At the r²SCAN level, an O atom (bonded to 3 In and 1 Zn; 3.09 Å from the defect) at an O vacancy holding one H (charge -1; as H on metal; the missing O was bonded to 1 In and 3 Zn; nearest metals Zn at 2.0 Å, Zn at 2.1 Å, Zn at 2.4 Å, In at 2.5 Å and Zn at 3.1 Å) in amorphous indium zinc oxide with an atomic In:Zn ratio of 1:3 (remark: such values missed their lab check; a learned potential made the glass; it may ionize in a larger cell; metals trap two of the electrons, and in HSE06 such forms are almost never as stable as charge +1; includes a lasting rearrangement of the glass) shows an oxygen-17 quadrupolar coupling C_Q of 1.26 MHz and an electric-field-gradient (EFG) asymmetry η of 0.54.
At the r2SCAN on HSE06 geometries level, nitrogen at the carbon position paired with a carbon monovacancy in 4H-silicon carbide (4H polytype, charge 0, spin 1/2, on the hexagonal site of C and the quasi-cubic site of C, about Cs symmetry, nucleus: Si with 2 C at 2.01 Å and 3 Si at 2.37 to 2.63 Å, 2.63 Å from the atom with the most spin) (remark: the isotropic part lacks core polarization) shows an isotropic part of the ²⁹Si hyperfine tensor of 78.2 MHz and an anisotropic HF interaction constant b for ²⁹Si (defined by A∥ = a + 2b) of -8.90 MHz.
At the transition-state theory on RPBE//r2SCAN+rVV10 level, the etch step (*Ge)SiCl3 + Cl(g) → *Ge• + SiCl4(g) (Cl• breaking the last Si-Ge back bond, from the Si side; once the site has reacted with 2 Cl2; Ge in place of two of the site's Si neighbours) on silicon (100)-(2×1) with a single chlorine on each dimer atom (1.18 nm² surface cell) (remark: r2SCAN+rVV10 missed its lab check on barriers; includes the strain of a crowded layer; semilocal DFT tends to lower or remove radicals' barriers; without the halogen atom's spin-orbit coupling) shows a lg(r/s⁻¹) per free surface site at 25 °C, starting from the gas at a pressure of 1 Torr of 0.3, a lg(r/s⁻¹) per free surface site at 250 °C, starting from the gas at a pressure of 1 Torr of 2.2 and a lg(r/s⁻¹) per free surface site at 600 °C, starting from the gas at a pressure of 1 Torr of 3.2.
At the transition-state theory on rev-vdW-DF2//r2SCAN+rVV10 (no better than guessing on published processes) level, the initial uptake of dicarbonyl(cyclopentadienyl)(ethyl)ruthenium with no inhibitor on bare Pt(111) vs. a-SiO$_{2}$ (4.1 OH/nm²) (precursor supplied at 10 Pa) (remark: this method missed its lab check on sticking probabilities; first steps on ideal surfaces, not a film's selectivity; one patch of a glass that a learned potential made; the slab has a lower form; this approach missed its lab check on selectivity; uptake on Pt(111) may be too high; uptake on SiO2 is rough) shows a decadic logarithm of the uptake rate ratio r(Pt(111))/r(SiO$_{2}$) at 150 °C of 6.7, a decadic logarithm of the uptake rate ratio r(Pt(111))/r(SiO$_{2}$) at 250 °C of 6.4 and a decadic logarithm of the uptake rate ratio r(Pt(111))/r(SiO$_{2}$) at 350 °C of 6.2.
At the r²SCAN level, monoclinic (P21/c) HfO2 (clamped to the polar phase's (011) plane at +2% biaxial strain, in its own lowest orientation) (remark: not checked against measurements) shows a mean static relative permittivity at constant strain of 19.5, a static permittivity normal to the film (at fixed strain, with its long axis at about 45° to the film's normal, its twofold axis in the film's plane and the normal within its obtuse angle) of 21.0, a mean electronic dielectric constant of 4.75, a smallest principal component of the clamped static dielectric tensor of 16.7, an intermediate principal value of the clamped static dielectric tensor of 20.5 and a greatest principal value of the static relative permittivity tensor at zero strain change of 21.2.
According to BEEF-vdW on rev-vdW-DF2 geometries, an ordered monolayer of the thiol C12H23F3S (R-SH → RS* + ½ H2, R = 12,12,12-trifluorododecyl) on bare Mo(110) (4.09 molecules per nm², 2 per cell) (remark: this kind of calculation missed its lab check; such changes were mostly too negative) has a work function shift ΔΦ on coating of -0.46 eV.
At the HSE06 (partly with r2SCAN force constants) + T-matrix and Boltzmann transport level, Ca on Zn's site in ZnInGaO4 (R3m) (ordered model, neutral, 1e20 defects/cm³, averaged over directions) (remark: the same calculation in r2SCAN missed its lab check; the real, disordered material conducts heat much less well) shows a κ$_{ph}$ at T = 200 K of 38.6 W/(m·K), a κ$_{ph}$ at T = 400 K of 16.6 W/(m·K) and a κ$_{ph}$ at T = 600 K of 10.6 W/(m·K).
At the scalar-relativistic PBE0 level, a single gas-phase pair of neutral H and Pt atoms (lowest electronic state found, relative to the separated-atom limit) (remark: not checked against measurements; lacks spin-orbit coupling, which matters here) shows an interaction energy ΔE$_{int}$ at 0.45 Å of 180.8 eV, an interaction energy ΔE$_{int}$ at 0.5 Å of 131.3 eV, an interaction energy ΔE$_{int}$ at 0.6 Å of 70.87 eV, an interaction energy ΔE$_{int}$ at 0.7 Å of 38.80 eV, an interaction energy ΔE$_{int}$ at 0.8 Å of 20.88 eV and an interaction energy ΔE$_{int}$ at 0.9 Å of 10.46 eV.
At the harmonic transition-state theory on rev-vdW-DF2 level, the reaction SiI* + H* → HI* + Si* on Si-terminated tetragonal MoSi2(112) precovered with 7.3 Si per nm² (surface cell area 1.24 nm²) (remark: this method missed its lab check on clean surfaces' barriers; an adsorbed state may be short-lived; the surface itself rearranges; the layer rearranges into a lower form than its reference; the search may have missed a lower arrangement of the layer; only an estimate, as no saddle converged) shows a 300 °C reverse rate constant per site at unit coverages, log10(k/s⁻¹) of 1.1.
At the r2SCAN+rVV10 level, the reaction H2O(g) → OH* + H* (dissociative adsorption; OH goes to the Al adatom and H to the N rest atom) at an adatom and the nearest rest atom (bare Al and bare N) on 2×2 Al adatom structure of clean AlN(000$\bar{1}$) (1.00 nm² surface cell) shows a d(O–Al) at the TS (bond formed) of 1.96 angstrom, a d(H–N) at the TS (bond formed) of 1.71 angstrom, a R(O-H) in the transition-state geometry, bond broken of 1.09 angstrom and a lower bound on the size of the imaginary frequency along the reaction coordinate at the TS of 140 cm⁻¹.
At the PBE0-D3(BJ)//ωB97X-D3(BJ) level, the gas-phase EI fragmentation GaClBr + e⁻ → [GaBr]⁺ + Cl + 2e⁻ (remark: not checked against measurements) shows a thermochemical threshold at 0 K of 11.68 eV.
According to r2SCAN + harmonic transition-state theory, a Si dangling bond (backed by three Si, a centre of the Pb family) near the interface of Si$_{2}$N$_{2}$O on (001) silicon (0.8 Å into the Si from interface 1, total charge 0, reaction: Si• + HF → Si-F + H) (remark: one path at one site in one model; the released atom ends up bonded, not free; an end point may not be fully relaxed; only H's modes are counted; no tunnelling; not checked against measurements) has a KIE (k$_{H}$/k$_{D}$) of the reverse reaction at 125 °C of 2.5 and a KIE (k$_{H}$/k$_{D}$) of the reverse reaction at 400 °C of 1.8.
At the RPBE + dilute-defect thermodynamics with r2SCAN vibrations level, an yttrium-on-aluminum antisite in Al$_{2}$Y (Fd$\bar{3}$m) (remark: not checked against measurements) shows a log₁₀ of the thermal-equilibrium defect concentration per lattice site at 400 °C at exact stoichiometry of -11.0, a lg c$_{d}$ at thermal equilibrium, 400 °C, +0.2 at.% Al off stoichiometry, c$_{d}$ per lattice site of -19.1 and a lg c$_{d}$ at thermal equilibrium, 400 °C, +0.2 at.% Y off stoichiometry, c$_{d}$ per lattice site of -2.7.
At the PBEsol (partly with r2SCAN force constants) + T-matrix and Boltzmann transport level, tin at the boron position in zinc-blende boron phosphide (F$\bar{4}$3m) (+1 charge state, 1 × 10²⁰ defects per cm³, excluding phonon scattering by free carriers) (remark: the same calculation in r2SCAN missed its lab check on dopants that give free carriers; from a small supercell, whose images affect the defect strongly) shows a mean phonon-defect scattering rate τ⁻¹ at a frequency of 1.5 THz of 0.71 ns⁻¹, a mean phonon-defect scattering rate τ⁻¹ at a frequency of 2 THz of 3.3 ns⁻¹, a mean phonon-defect scattering rate τ⁻¹ at a frequency of 3 THz of 130 ns⁻¹, a mean phonon-defect scattering rate τ⁻¹ at a frequency of 4 THz of 250 ns⁻¹, a mean phonon-defect scattering rate τ⁻¹ at a frequency of 6 THz of 60 ns⁻¹ and a mean phonon-defect scattering rate τ⁻¹ at a frequency of 8 THz of 100 ns⁻¹.
According to RPBE, a single Ru adatom on Ru(0001) at −3% biaxial strain (remark: not checked against measurements; functionals disagree on its spin) has an adatom migration barrier for hopping in the most favourable direction of 0.390 eV.
According to detailed balance with unit sticking on r2SCAN+rVV10//rev-vdW-DF2, the Si-terminated C49-TiSi$_{2}$(021) slab (cell edges a < c < b) with adsorbed SiBr$_{3}$Cl (remark: the same calculation in rev-vdW-DF2 missed its lab check on binding energies) has a log10(k$_{des}$/s⁻¹) at 200 °C of 12.9, a log10(k$_{des}$/s⁻¹) at 300 °C of 13.5 and a log10(k$_{des}$/s⁻¹) at 400 °C of 13.9.
According to HSE, an a-La$_{2}$O$_{3}$ overlayer on an a-SiO$_{2}$ underlayer (interface number 2) (remark: one small model of the interface; this method missed its lab check) has a VB offset (positive when the VBM of a-La$_{2}$O$_{3}$ lies above that of a-SiO$_{2}$) of 2.17 eV and a conduction-band discontinuity ΔE$_{c}$, amorphous SiO$_{2}$ minus amorphous La$_{2}$O$_{3}$ of 0.58 eV.
According to optB88-vdW//rev-vdW-DF2, C$_{2}$H$_{2}$* → CHC* + H* on Ni(111) (remark: not checked against measurements) has a ΔE of reaction with adsorbates at infinite separation of 0.34 eV.
At the PBEsol ΔSCF on r2SCAN+rVV10 geometries level, a C atom (in C4H9O; bonded to 3 H and C) of reacted butanal (turned into C4H9O (with H from the slab, on Si)) on Si$_{0.5}$Ge$_{0.5}$(100)-2×1 with 1 ML of H (one on every dimer atom) (adsorbed at a surface density of 0.82 × 10¹⁴ per cm²) (remark: one random arrangement of the alloy; other products may be lower) shows a C 1s BE (vs. E$_{vac}$ of the adsorbate-free surface, one-point calibration to experiment) of 289.41 eV.
According to r²SCAN, tetragonal (P42/nmc) ZrO2 with Y on 12.5% of the cation sites, Ce on 6.25% of the cation sites and compensating vacancies on 3.12% of the O sites (stress-free, one quasi-random Zr26Y4Ce2O62 cell) (remark: the same calculation in r2SCAN+rVV10 missed its lab check; the polar phase is strongly distorted; the tetragonal cell has distorted in this method) has a total energy relative to the ferroelectric orthorhombic phase (Pca21) of -32.0 meV per formula unit.
At the PBEsol ΔSCF on r2SCAN+rVV10 geometries level, an O atom (bonded to C and Sn; accepting an H bond from O; one of 4 alike) of intact adsorbed Sn(OMe)4 on α-Al$_{2}$O$_{3}$ (0001) (hydroxylated, bridging OH: 15.3 nm⁻²) (adsorbed at a surface density of 0.73 × 10¹⁴ per cm²) (remark: not checked against measurements) shows a core-level O 1s binding-energy shift (relative to O bonded to C and Sn in gaseous Sn(OMe)4) of -1.68 eV.
At the rev-vdW-DF2 level, CCHCHC* → CCHCC* + H* on Co(0001) shows a C-H bond length in the transition state (breaking bond) of 1.40 angstrom, an imaginary frequency of the transition state (magnitude, rigid slab) of 798 cm⁻¹, a Bader charge on the adsorbate in the transition state (net) of -1.21 e and a zero-point energy correction to the forward activation energy of -0.16 eV.
According to PBE0-D3(BJ)//ωB97X-D3(BJ), the gas-phase ion-pair formation e⁻ + Se(NH2)(NEtMe) → Se(NEtMe)⁺ + NH2⁻ + e⁻ (remark: not checked against measurements) has a thermochemical threshold at 0 K of 9.23 eV.
According to r²SCAN, a Zn atom (bonded to 4 O and 1 H; to 4 O without the defect; 1.72 Å from the defect) at an O vacancy holding two H (charge 0; as two H on metals; the missing O was bonded to 2 In and 2 Zn; nearest metals Zn at 1.9 Å, In at 2.1 Å, In at 2.2 Å, Zn at 3.0 Å and Zn at 3.3 Å) in amorphous indium zinc oxide with an atomic In:Zn ratio of 1:2 (remark: not checked against measurements; a learned potential made the glass; with the core hole its sign may differ) has an initial-state Zn 1s core-level binding energy shift relative to the Zn average in the defect-free film of -0.16 eV and an initial-state Zn 1s core-level binding energy shift relative to the same atom in the defect-free structure of -0.14 eV.